| formula | symmetry | method | theoretical minimum direct energy gap less the fundamental gap with the dielectric-dependent range-separated hybrid DD-RSH-CAM [eV] |
|---|---|---|---|
| orthorhombic AlAsO₄ | Cmmm | DD-RSH-CAM with spin-orbit coupling | 0.00 |
| monoclinic Cs₂Te₂S | P2₁ | DD-RSH-CAM with spin-orbit coupling | 0.06 |
| cubic Ba₂AlTaO₆ | Fm3̄m | DD-RSH-CAM with spin-orbit coupling | 0.00 |
| tetragonal LiAlS₂ | P4̄m2 | DD-RSH-CAM | 0.07 |
| tetragonal Cd₂SiTe₄ | I4̄ | DD-RSH-CAM with spin-orbit coupling | 0.00 |
| rhombohedral LiAgCl₂ | R3̄m | DD-RSH-CAM with spin-orbit coupling | 0.40 |
| hexagonal KNbTe₂ | P6₃/mmc | DD-RSH-CAM with spin-orbit coupling | 0.03 |
| orthorhombic NaBaBr₃ | Pnma | DD-RSH-CAM with spin-orbit coupling | 0.00 |
| wurtz-stannite Cu₂MgSiSe₄ | - | DD-RSH-CAM with spin-orbit coupling | 0.00 |
| rhombohedral Be₇SiN₆ | R3̄m | DD-RSH-CAM | 0.00 |
| orthorhombic GeRuSe | Pmn2₁ | DD-RSH-CAM with spin-orbit coupling | 0.38 |
| tetragonal Li₂SrPbV₂O₈ | P4̄ | DD-RSH-CAM with spin-orbit coupling | 0.00 |